Formula & Space group & Functional & Result \\
\hline
BaGa$_{2}$Te$_{4}$ & I422, #97 & r2SCAN+rVV10 & main component V$_{zz}$ of the EFG tensor at Ba 2.74 ×10²¹ V/m²; asymmetry parameter of the electric field gradient at Ba 0.00; unsigned quadrupole coupling constant (QCC) of Ba 15.6 MHz; highest NQR transition frequency for Ba 7.82 MHz; main component V$_{zz}$ of the EFG tensor at Ga 0.86 ×10²¹ V/m²; asymmetry parameter of the electric field gradient at Ga 0.20 \\
Mn$_{15}$CrO$_{32}$ & C2/m, #12 & r2SCAN+U & electron DOS effective mass 5.7 mₑ; conduction band effective density of states N$_{c}$ at 300 K 3.4e+20 cm⁻³; separation between the lowest conduction band and the next one of the same spin 1.11 eV; absolute energy difference between the majority- and minority-spin conduction band edges 1.08 eV; effective mass of holes 20 mₑ; density of states effective mass of holes 9.9 mₑ \\